DFT results

According to DFT-r2SCAN, Ta2Ni9Au (P4/mmm) has a ΔEf of -0.20 eV/atom.
According to DFT-r2SCAN, monoclinic AgScF₄ (P2₁/c, #14) has a main component Vzz of the EFG tensor at Ag of 11.9 ×10²¹ V/m², an asymmetry parameter η of the Ag EFG tensor of 0.51, a main component Vzz of the EFG tensor at Sc of -3.98 ×10²¹ V/m², an asymmetry parameter η of the Sc EFG tensor of 0.15, a Sc quadrupolar coupling constant CQ (absolute value) of 21.2 MHz and a highest nuclear quadrupole resonance frequency of scandium of 4.53 MHz.